Simulation summary

Si(100)-(2×1), with one Cl on each dimer atom, etch step Cl2(g) → Cl (near the surface, with no covalent bond to it) + Cl (on a further Si), with none of the surface's bonds parted (the first reaction of Cl2 near the Si-Ge back bond of (*Ge)SiCl3; once the site has reacted with 2 Cl2; Ge in place of two of the site's Si neighbours), 1.18 nm² cell by r²SCAN+rVV10 (remark: not checked against measurements; includes the strain of a crowded layer) → adsorption energy of the reactant in the initial state, negative when bound -0.20 eV